We ran SOGGA on orthorhombic AlAgRu3Mo3 (space group Pmm2, no. 25) ([010]–[001] shear strain: +4.5%) and found that its calculated band gap E_g is 0.00 eV. We ran MACE-MPA-0 (machine-learned potential) on trigonal InPd3NiSb (space group P3m1, no. 156) and found that its C11 is 158.6 GPa, its C12 is 144.6 GPa, its C13 is 66.45 GPa, its C33 is 182.1 GPa and its C44 is 11.15 GPa. We ran DFT-r2SCAN on orthorhombic ZnNiCoZr (space group F222, no. 22) and found that its average DOS within approximately ±0.2 eV of the Fermi level is 0.582 states/eV per atom and its Fermi velocity averaged over the Fermi surface is 3.492 10⁵ m/s. When a two-dimensional structure of ReMo2WS8 (+2% uniaxial strain along the shortest lattice vector) is calculated with DFT-r2SCAN, the average DOS within approximately ±0.2 eV of the Fermi level is 0.241 states/eV per atom, the strain energy E_s is 3.810 meV atom⁻¹ and the uniaxial stress as force per unit width (positive for tension) is 2.187 N/m. We ran DFT-PBEsol on monoclinic Sn2SrRb2S4 (space group C2/m, no. 12) and found that its average volume per atom is 29.5 Å³ per atom. We ran optPBE-vdW on hexagonal InZnNi6 (space group P-6m2, no. 187) (ferromagnetic order) and found that its magnetic moment per atom is 0.21 Bohr magnetons per atom. When orthorhombic Co2MoHf3Ge3 (space group Amm2, no. 38) is calculated with DFT-HSE06, the calculated band gap E_g is 0.00 eV. We ran DFT-r2SCAN on Ru4CoPt3Al8 (space group I4/mmm) and found that its mass density is 9.886 g/cm3, its average nearest-neighbour interatomic distance is 2.541 angstrom, its lattice parameter a is 8.335 angstrom, its unit cell dimension c is 6.114 angstrom and its avg. NN distance at the Co site (8 neighbors) is 2.517 angstrom. We ran LAK on Mg2PdAl (space group P4/mmm) (-2.4% uniaxial strain along [100]) and found that its average volume per atom is 17.2 Å³ per atom. When hexagonal ZnV4C2As (space group P-6m2, no. 187) is calculated with DFT-r2SCAN, the average volume per atom is 11.8 Å³ per atom. We ran DFT-r2SCAN on cubic SnTe2 (space group Pa-3, no. 205) (+3% equibiaxial strain in (111), other strain components zero) (remark: doubtful) and found that its average DOS within approximately ±0.4 eV of the Fermi level is 0.412 states/eV per atom. When tetragonal Ni6Pd2CoFe3 (space group P4mm, no. 99) is calculated with HSEsol, the magnetic moment per atom is 1.45 Bohr magnetons per atom. We ran SevenNet-0 (machine-learned potential) on tetragonal C7Si (space group P-4m2, no. 115) and found that its average volume per atom is 6.5 Å³ per atom. We ran MACE-MPA-0 (machine-learned potential) on orthorhombic CuAgIr4 (space group Amm2, no. 38) (uniaxial strain ε = +1.2% along [010]) and found that its average volume per atom is 14.7 Å³ per atom. When tetragonal SnPb4Se3Te2 (space group I4mm, no. 107) ((001) biaxial strain, ε = +1%) is calculated with PET-OMAD-S (machine-learned potential), the strain energy E_s is 2.232 meV atom⁻¹ and the mean biaxial stress (tension positive) is 1.151 GPa. We ran DFT-PBEsol on rhombohedral Ga4HgAs4Se (space group R3m, no. 160) and found that its formation enthalpy is -0.29 eV per atom. When rhombohedral GaCo2Fe2 (space group R-3m, no. 166) is calculated with DFT-HSE06, the average DOS within approximately ±0.2 eV of the Fermi level is 0.319 states/eV per atom, the spin polarisation of the electronic states near the Fermi level is -35.18 % and the highest spin magnetic moment among all atomic sites is 3.055 μ_B. When orthorhombic PtNb8 (space group Fmmm, no. 69) is calculated with HISS, the average DOS within approximately ±0.2 eV of the Fermi level is 0.634 states/eV per atom. We ran DFT-PBEsol on monoclinic ordered Mg0.5Zn0.375Cd0.125Se (space group C2, no. 5) (+4.5% strain along [001], no Poisson relaxation) and found that its hole effective mass (harmonic mean over directions) is 0.367 m0, its strain energy E_s is 12.14 meV atom⁻¹ and its uniaxial normal stress (compression negative) is 3.484 GPa. When monoclinic Y2Sr2O2S3 (space group C2/m, no. 12) (at the lattice parameters of Sr2Bi2O2S3) is calculated with DFT-r2SCAN (remark: doubtful), the hole effective mass (harmonic mean over directions) is 0.697 m0. When orthorhombic BeSiN2 (space group Pca21, no. 29) is calculated with r²SCAN+rVV10 (remark: doubtful: it includes the strain energy of another functional's geometry), the formation enthalpy is -1.39 eV per atom. When tetragonal Au4NbZn3 (space group P4/mmm, no. 123) is calculated with DFT-r2SCAN, the formation enthalpy is -0.21 eV per atom. We ran DFT-r2SCAN on ilmenite-type VCuO3 (space group R-3, no. 148) and found that its average volume per atom is 9.9 Å³ per atom. When rhombohedral CrRbSe2 (space group R-3m, no. 166) (90° spiral spin structure) is calculated with DFT-HSE06, the magnetic moment per atom is 0.00 Bohr magnetons per atom.